Relaxed structures from a DFT study of the Sb vacancy at the Sb core of the 30° Shockley partial in AlSb (F-43m)

They can include metastable forms and reference structures, such as a clean host or a free molecule. Learned potentials proposed many of the starting structures, and made any amorphous part.

The defect in the dipole's cell (Al288Sb287, charge +1), relaxed in r2SCAN:
575
Lattice="23.3494 -21.4254 1.0394 22.1577 21.4254 -0.9375 0 0 17.4789" pbc="T T T"
Sb 13.615 10.226 -0.403
Al 16.152 11.114 -0.266
Al 31.305 11.19 -0.338
Sb 18.713 6.664 -0.217
Sb 26.314 6.683 -0.18
Al 21.244 7.554 -0.182
Al 28.828 7.58 -0.239
Sb 21.23 10.232 -0.195
Sb 28.804 10.258 -0.244
Al 23.757 11.126 -0.19
Sb 16.187 13.801 -0.235
Al 18.724 14.69 -0.159
Al 26.292 14.702 -0.189
Al 26.383 4.006 -0.119
Sb 23.771 13.802 -0.149
Sb 18.799 17.372 -0.058
Sb 26.334 17.371 -0.097
Al 23.99 0.436 0.034
Al 21.338 18.28 -0.033
Al 14.142 -3.159 0.285
Al 29.276 -3.121 0.253
Sb 31.919 -7.574 0.423
Al 11.658 -6.673 0.424
Sb 11.639 -4.008 0.359
Sb 34.468 -3.918 0.418
Al 34.45 -6.626 0.526
Sb 9.157 -7.574 0.639
Al 6.683 -3.128 0.762
Al 37.027 -3.074 0.914
Sb 6.594 -0.468 1.12
Al 4.176 0.506 1.074
Sb 44.904 -0.463 1.185
Al 42.402 0.445 1.249
Sb 4.611 3.146 1.342
Sb 37.197 -0.412 1.384
Al 7.21 3.95 1.436
Sb 7.253 6.644 1.508
Al 37.577 4.088 1.617
Sb 10.142 -0.515 1.744
Sb 37.62 6.751 1.657
Al 9.804 7.51 1.695
Sb 12.425 3.053 1.837
Sb 35.072 3.257 1.815
Al 32.588 7.645 1.803
Sb 32.569 10.309 1.823
Al 12.348 11.151 1.758
Sb 14.904 6.666 1.866
Sb 30.096 6.694 1.937
Sb 17.43 10.237 1.933
Al 14.944 3.984 1.952
Al 30.159 4.015 2.006
Sb 22.518 6.669 2.012
Al 17.437 7.555 1.957
Al 25.041 7.559 2.004
Sb 25.015 10.235 1.993
Al 19.963 11.124 1.988
Al 27.534 11.13 1.95
Sb 19.986 13.805 2.029
Sb 27.531 13.801 1.986
Al 22.515 14.698 2.045
Sb 32.744 -0.456 2.121
Al 12.609 0.387 2.141
Sb 20.053 3.108 2.056
Sb 27.652 3.113 2.069
Al 22.58 3.993 2.075
Sb 22.577 17.377 2.146
Al 25.104 18.288 2.114
Sb 17.647 -0.452 2.222
Sb 25.298 -0.458 2.212
Al 20.173 0.436 2.209
Al 27.811 0.437 2.179
Sb 20.402 -18.299 2.401
Al 22.923 -17.39 2.365
Sb 22.999 -14.715 2.449
Al 22.998 -6.689 2.442
Sb 22.932 -4.013 2.361
Al 17.865 -3.118 2.376
Al 25.455 -3.131 2.374
Al 17.976 -13.801 2.506
Al 25.53 -13.827 2.461
Sb 17.982 -11.131 2.525
Sb 25.556 -11.149 2.486
Al 28.092 -10.272 2.536
Al 20.5 -10.247 2.481
Sb 20.477 -7.574 2.452
Sb 28.082 -7.591 2.5
Al 15.419 -6.695 2.527
Sb 15.373 -4.03 2.476
Sb 30.571 -4.017 2.479
Al 10.338 -3.087 2.509
Al 33.097 -3.082 2.535
Al 12.921 -10.21 2.641
Sb 12.889 -7.529 2.635
Al 30.615 -6.697 2.583
Al 35.056 0.718 2.632
Sb 33.173 -11.209 2.689
Sb 35.72 -7.571 2.741
Al 7.884 -6.724 2.842
Sb 7.89 -4.068 2.913
Al 38.268 -6.712 2.979
Sb 38.33 -4.028 3.076
Al 40.89 -3.149 3.172
Al 8.107 0.453 3.171
Sb 3.059 -0.456 3.286
Al 0.571 0.458 3.334
Sb 41.153 -0.477 3.416
Al 38.653 0.401 3.524
Sb 8.479 3.084 3.648
Sb 38.801 3.104 3.755
Sb 11.074 6.602 3.924
Al 36.361 7.642 3.851
Al 11.068 3.897 3.955
Al 33.869 4.189 4.007
Sb 33.827 6.83 3.995
Al 13.607 7.542 4.029
Sb 13.615 10.239 3.972
Al 31.31 11.158 4.034
Al 28.83 7.576 4.128
Sb 28.798 10.249 4.125
Al 16.153 11.128 4.107
Sb 16.179 13.816 4.141
Sb 16.242 3.106 4.172
Sb 31.425 3.111 4.179
Al 18.775 3.991 4.23
Al 26.379 3.998 4.247
Sb 18.717 6.669 4.157
Sb 26.315 6.675 4.186
Al 21.247 7.555 4.192
Sb 21.23 10.234 4.176
Al 23.755 11.125 4.182
Sb 23.77 13.804 4.223
Al 18.719 14.695 4.217
Al 26.291 14.7 4.188
Al 31.523 0.412 4.33
Sb 23.864 3.107 4.269
Sb 18.782 17.376 4.325
Sb 26.34 17.38 4.282
Al 21.319 18.279 4.344
Sb 21.503 -0.453 4.381
Sb 29.021 -0.462 4.409
Al 16.334 0.435 4.389
Al 24.016 0.434 4.38
Al 21.658 -3.125 4.534
Sb 13.787 -0.466 4.459
Sb 24.163 -18.289 4.551
Al 19.145 -17.399 4.598
Al 26.703 -17.382 4.57
Al 21.738 -13.823 4.64
Sb 24.268 -7.581 4.636
Al 19.209 -6.688 4.633
Sb 19.148 -4.015 4.555
Sb 26.738 -4.025 4.582
Al 14.066 -3.125 4.63
Al 29.264 -3.127 4.629
Sb 19.219 -14.72 4.676
Sb 26.787 -14.708 4.655
Al 29.337 -13.845 4.72
Sb 29.371 -11.157 4.733
Sb 21.759 -11.145 4.664
Al 16.722 -10.251 4.718
Al 24.285 -10.258 4.666
Sb 16.698 -7.585 4.693
Al 26.799 -6.703 4.67
Sb 14.201 -11.121 4.794
Al 31.913 -10.269 4.849
Sb 31.926 -7.57 4.79
Al 11.609 -6.627 4.827
Sb 11.535 -3.926 4.789
Sb 34.49 -3.913 4.783
Al 34.459 -6.623 4.891
Sb 9.132 -7.602 5.009
Al 6.705 -3.154 5.149
Al 35.115 0.719 5.249
Al 37.072 -3.104 5.265
Sb 6.921 -0.478 5.378
Al 4.417 0.463 5.434
Sb 44.816 -0.464 5.599
Sb 37.433 -0.476 5.735
Al 42.319 0.448 5.664
Sb 4.628 3.136 5.707
Al 7.184 4.019 5.8
Sb 7.248 6.695 5.885
Al 37.601 4.095 5.952
Sb 37.624 6.759 6.018
Sb 35.113 3.239 6.139
Al 9.803 7.541 6.074
Al 12.35 11.167 6.133
Sb 12.392 3.045 6.225
Sb 14.896 6.658 6.242
Al 32.579 7.64 6.209
Sb 32.566 10.297 6.211
Al 14.937 3.973 6.328
Al 30.146 4.013 6.344
Sb 30.086 6.689 6.309
Al 17.434 7.552 6.327
Sb 17.428 10.234 6.302
Al 27.531 11.117 6.322
Sb 20.073 3.111 6.429
Sb 27.64 3.108 6.44
Al 22.595 3.995 6.447
Sb 22.524 6.67 6.382
Al 25.046 7.556 6.372
Sb 25.013 10.231 6.364
Al 19.962 11.12 6.359
Sb 19.987 13.801 6.398
Sb 27.521 13.787 6.364
Al 22.515 14.696 6.416
Sb 17.726 -0.455 6.537
Sb 32.958 -0.395 6.477
Al 20.233 0.439 6.547
Sb 22.577 17.375 6.513
Al 25.1 18.288 6.487
Sb 25.259 -0.464 6.596
Al 27.763 0.433 6.577
Al 22.907 -17.387 6.742
Sb 22.931 -4.017 6.733
Al 17.869 -3.125 6.722
Al 25.451 -3.135 6.746
Al 12.645 0.415 6.748
Sb 20.383 -18.296 6.778
Sb 22.993 -14.711 6.823
Al 25.523 -13.815 6.838
Sb 20.475 -7.576 6.823
Al 22.996 -6.693 6.814
Sb 15.368 -4.036 6.785
Sb 30.596 -3.996 6.844
Al 17.982 -13.804 6.873
Sb 17.984 -11.136 6.895
Sb 25.556 -11.138 6.858
Al 28.096 -10.262 6.909
Al 20.502 -10.249 6.851
Sb 28.092 -7.579 6.87
Al 15.423 -6.706 6.873
Al 33.127 -3.048 6.892
Al 12.931 -10.265 6.987
Sb 12.912 -7.602 6.953
Al 30.629 -6.683 6.951
Sb 33.175 -11.187 7.063
Sb 35.72 -7.559 7.116
Al 10.375 -3.257 7.139
Al 7.874 -6.755 7.222
Sb 7.869 -4.098 7.322
Al 38.266 -6.703 7.364
Sb 38.317 -4.018 7.477
Al 40.876 -3.135 7.561
Sb 3.12 -0.454 7.592
Al 0.626 0.459 7.658
Al 7.985 0.487 7.662
Sb 10.361 -0.653 7.809
Sb 41.065 -0.457 7.851
Al 38.554 0.476 7.985
Sb 8.459 3.116 7.998
Sb 38.782 3.155 8.139
Al 36.36 7.631 8.223
Al 11.061 3.914 8.346
Sb 11.068 6.615 8.298
Sb 13.616 10.243 8.343
Al 33.866 4.066 8.354
Sb 33.851 6.738 8.36
Al 13.606 7.546 8.403
Al 31.297 11.152 8.409
Sb 16.269 3.108 8.538
Sb 31.389 3.137 8.539
Sb 18.727 6.681 8.526
Al 28.823 7.562 8.504
Sb 21.232 10.239 8.548
Sb 28.792 10.234 8.498
Al 16.158 11.125 8.479
Sb 16.192 13.81 8.509
Al 31.603 0.471 8.619
Sb 23.863 3.105 8.647
Al 18.791 4.006 8.596
Al 26.38 3.998 8.622
Sb 26.307 6.672 8.561
Al 21.255 7.561 8.562
Al 23.757 11.125 8.554
Sb 23.765 13.803 8.597
Al 18.731 14.696 8.587
Al 26.284 14.694 8.565
Sb 29.092 -0.452 8.743
Al 16.565 0.448 8.748
Sb 18.809 17.377 8.688
Sb 26.316 17.37 8.659
Al 21.35 18.283 8.721
Sb 14.113 -0.498 8.809
Sb 21.476 -0.453 8.771
Al 23.991 0.431 8.766
Sb 24.17 -18.288 8.914
Al 26.707 -17.386 8.932
Sb 19.14 -4.016 8.915
Al 21.651 -3.125 8.9
Al 19.145 -17.393 8.982
Sb 26.789 -14.71 9.021
Al 21.739 -13.822 9.016
Sb 21.761 -11.144 9.036
Al 24.288 -10.256 9.041
Sb 24.273 -7.578 9.007
Al 19.201 -6.691 9.002
Al 26.805 -6.7 9.041
Sb 26.746 -4.02 8.951
Al 14.151 -3.176 8.992
Al 29.275 -3.122 8.992
Sb 19.217 -14.715 9.052
Al 29.332 -13.832 9.103
Sb 29.367 -11.149 9.112
Al 16.713 -10.259 9.084
Sb 16.688 -7.591 9.055
Sb 14.188 -11.124 9.178
Al 31.911 -10.268 9.228
Sb 31.92 -7.57 9.166
Al 11.692 -6.857 9.204
Sb 11.716 -4.231 9.184
Sb 34.469 -3.915 9.159
Al 34.452 -6.623 9.268
Sb 9.142 -7.621 9.382
Al 6.665 -3.149 9.536
Al 37.029 -3.072 9.654
Sb 6.72 -0.466 9.796
Al 4.271 0.48 9.844
Sb 44.927 -0.462 9.96
Al 42.42 0.444 10.005
Sb 37.197 -0.41 10.124
Sb 4.611 3.141 10.08
Al 7.179 4.005 10.175
Sb 7.244 6.683 10.262
Al 37.576 4.09 10.357
Sb 37.617 6.753 10.398
Al 9.802 7.52 10.462
Al 32.585 7.637 10.55
Al 12.349 11.155 10.508
Sb 12.434 3.055 10.581
Sb 35.071 3.258 10.555
Sb 14.909 6.67 10.609
Sb 32.568 10.299 10.576
Sb 10.457 -0.676 10.735
Al 14.956 3.989 10.689
Al 30.158 4.011 10.748
Sb 30.093 6.689 10.683
Al 17.442 7.56 10.698
Al 25.044 7.561 10.747
Sb 17.434 10.242 10.676
Sb 25.018 10.237 10.736
Al 19.967 11.129 10.733
Al 27.536 11.128 10.693
Sb 27.538 13.8 10.732
Sb 20.063 3.111 10.806
Sb 27.65 3.11 10.812
Al 22.587 3.997 10.821
Sb 22.522 6.673 10.757
Sb 19.994 13.81 10.775
Al 22.526 14.704 10.797
Sb 32.741 -0.456 10.86
Al 12.85 0.421 10.949
Al 27.807 0.435 10.919
Sb 22.598 17.383 10.9
Al 25.131 18.294 10.885
Sb 17.728 -0.46 10.993
Sb 25.293 -0.458 10.952
Al 20.23 0.44 10.962
Sb 20.405 -18.298 11.147
Al 22.927 -17.393 11.116
Sb 22.93 -4.012 11.1
Al 17.898 -3.13 11.104
Al 25.454 -3.132 11.113
Sb 23 -14.716 11.195
Al 17.974 -13.801 11.247
Al 25.532 -13.829 11.214
Sb 25.555 -11.15 11.232
Al 20.498 -10.247 11.219
Sb 20.475 -7.573 11.189
Sb 28.081 -7.593 11.247
Al 22.996 -6.688 11.181
Sb 15.415 -4.061 11.165
Sb 30.568 -4.017 11.22
Sb 17.98 -11.132 11.265
Al 28.092 -10.275 11.292
Al 15.437 -6.724 11.253
Al 30.613 -6.697 11.325
Al 10.439 -3.291 11.317
Al 33.094 -3.081 11.274
Sb 33.174 -11.201 11.44
Al 12.938 -10.272 11.4
Sb 12.928 -7.612 11.418
Al 35.053 0.719 11.37
Sb 35.721 -7.568 11.485
Al 7.892 -6.734 11.587
Al 38.268 -6.712 11.723
Sb 7.917 -4.075 11.665
Sb 38.33 -4.028 11.818
Al 40.89 -3.149 11.914
Al 8.217 0.418 11.876
Sb 3.167 -0.456 12.073
Al 0.651 0.449 12.095
Sb 41.149 -0.477 12.158
Al 38.65 0.402 12.264
Sb 8.504 3.062 12.33
Sb 38.8 3.105 12.496
Al 36.365 7.631 12.604
Al 11.084 3.837 12.741
Al 33.869 4.187 12.749
Sb 11.079 6.56 12.67
Sb 33.829 6.827 12.74
Sb 13.613 10.221 12.715
Al 13.6 7.518 12.777
Al 31.314 11.178 12.783
Sb 16.232 3.089 12.915
Sb 31.425 3.11 12.921
Sb 18.716 6.666 12.898
Sb 26.321 6.682 12.929
Al 21.247 7.559 12.936
Al 28.834 7.586 12.872
Sb 21.238 10.239 12.919
Sb 28.807 10.262 12.869
Al 16.147 11.118 12.851
Al 23.766 11.136 12.927
Sb 16.177 13.807 12.882
Al 26.322 14.722 12.94
Sb 23.87 3.111 13.013
Al 18.766 3.99 12.975
Al 26.383 4.005 12.99
Sb 23.796 13.817 12.969
Al 18.716 14.69 12.959
Sb 26.409 17.401 13.037
Sb 21.521 -0.452 13.146
Sb 29.017 -0.462 13.149
Al 24.028 0.438 13.131
Al 31.52 0.411 13.07
Sb 18.782 17.371 13.066
Al 21.319 18.276 13.086
Sb 13.901 -0.511 13.234
Al 16.405 0.427 13.152
Sb 24.183 -18.293 13.297
Al 19.145 -17.397 13.34
Al 26.726 -17.4 13.324
Sb 19.154 -4.017 13.301
Sb 26.733 -4.024 13.324
Al 14.133 -3.168 13.314
Al 21.662 -3.124 13.277
Sb 19.216 -14.718 13.419
Sb 26.795 -14.722 13.404
Al 21.736 -13.821 13.381
Sb 21.755 -11.143 13.405
Al 24.282 -10.256 13.408
Sb 16.703 -7.583 13.439
Sb 24.264 -7.579 13.378
Al 19.214 -6.69 13.376
Al 26.796 -6.701 13.413
Al 29.261 -3.126 13.37
Al 29.346 -13.866 13.497
Sb 29.373 -11.173 13.491
Al 16.724 -10.249 13.462
Sb 31.922 -7.57 13.533
Sb 34.486 -3.915 13.523
Sb 14.211 -11.137 13.564
Al 31.909 -10.269 13.598
Al 11.645 -6.664 13.59
Al 34.456 -6.624 13.633
Sb 11.626 -3.982 13.581
Sb 9.149 -7.575 13.763
Al 6.79 -3.112 13.924
Al 37.067 -3.106 14.004
Al 35.11 0.718 13.987
Sb 7.211 -0.471 14.244
Al 4.61 0.426 14.229
Sb 44.823 -0.466 14.322
Al 42.324 0.45 14.395
Sb 37.427 -0.478 14.472
Sb 4.671 3.108 14.454
Al 7.25 3.902 14.564
Sb 7.278 6.609 14.642
Al 37.601 4.091 14.696
Sb 37.627 6.753 14.77
Al 9.812 7.519 14.812
Sb 35.113 3.236 14.88
Al 12.347 11.156 14.871
Sb 12.281 2.724 14.972
Sb 14.85 6.552 14.978
Sb 30.09 6.696 15.05
Al 32.582 7.648 14.951
Sb 17.409 10.193 15.041
Sb 32.571 10.308 14.954
Al 14.819 3.825 15.062
Al 30.149 4.018 15.085
Sb 22.537 6.685 15.122
Al 17.391 7.497 15.065
Al 25.06 7.584 15.112
Sb 25.049 10.268 15.104
Al 19.945 11.1 15.098
Al 27.572 11.187 15.062
Sb 19.982 13.785 15.136
Sb 27.615 13.88 15.105
Sb 32.956 -0.397 15.216
Sb 20.073 3.116 15.17
Sb 27.644 3.112 15.181
Al 22.596 4.006 15.187
Al 22.512 14.689 15.153
Sb 22.581 17.369 15.247
Al 25.108 18.281 15.219
Sb 17.732 -0.46 15.318
Sb 25.265 -0.461 15.346
Al 20.235 0.444 15.308
Al 27.768 0.436 15.321
Al 12.252 -0.135 15.375
Sb 20.387 -18.296 15.516
Al 22.914 -17.39 15.48
Sb 15.37 -4.024 15.541
Sb 22.927 -4.015 15.48
Al 17.87 -3.131 15.47
Al 25.449 -3.132 15.49
Sb 22.993 -14.713 15.561
Al 17.98 -13.798 15.615
Al 25.523 -13.819 15.576
Sb 17.983 -11.129 15.642
Sb 25.556 -11.141 15.596
Al 20.5 -10.245 15.594
Sb 20.473 -7.572 15.57
Sb 28.09 -7.581 15.611
Al 15.434 -6.689 15.621
Al 22.994 -6.69 15.557
Sb 30.594 -3.995 15.584
Al 33.125 -3.048 15.631
Al 28.095 -10.265 15.654
Al 12.935 -10.25 15.749
Sb 12.924 -7.586 15.733
Al 30.626 -6.682 15.691
Al 10.66 -2.58 15.727
Sb 33.174 -11.205 15.801
Sb 35.716 -7.568 15.854
Al 7.979 -6.57 15.97
Al 38.261 -6.708 16.102
Sb 8.142 -3.856 16.066
Sb 38.311 -4.022 16.214
Al 40.869 -3.139 16.295
Sb 3.125 -0.46 16.289
Al 0.63 0.462 16.37
Sb 41.057 -0.459 16.576
Al 38.548 0.473 16.72
Al 8.405 0.252 16.806
Sb 8.547 2.972 16.783
Sb 38.782 3.15 16.879
Sb 11.082 6.58 17.019
Al 36.361 7.637 16.969
Al 11.094 3.871 17.06
Al 33.868 4.067 17.093
Sb 33.854 6.74 17.098
Al 13.605 7.526 17.129
Sb 16.23 3.087 17.27
Sb 31.392 3.138 17.278
Al 18.761 3.988 17.328
Al 31.607 0.473 17.36
Sb 23.866 3.111 17.384
Sb 13.929 -0.519 17.497
Sb 21.475 -0.451 17.525
Sb 29.097 -0.451 17.485
Al 16.415 0.425 17.457
Sb 24.182 -18.289 17.649
Al 21.643 -3.123 17.648
Al 19.144 -17.392 17.716
Al 26.725 -17.393 17.662
Sb 24.273 -7.577 17.747
Sb 19.13 -4.011 17.673
Sb 26.747 -4.018 17.69
Sb 19.217 -14.714 17.79
Sb 26.795 -14.717 17.752
Al 29.347 -13.862 17.832
Al 21.737 -13.82 17.752
Sb 29.372 -11.171 17.845
Sb 21.761 -11.143 17.775
Al 24.287 -10.255 17.777
Al 16.712 -10.243 17.831
Sb 16.683 -7.572 17.811
Al 19.199 -6.685 17.751
Al 26.804 -6.696 17.779
Sb 14.19 -11.116 17.93
Al 31.91 -10.274 17.96
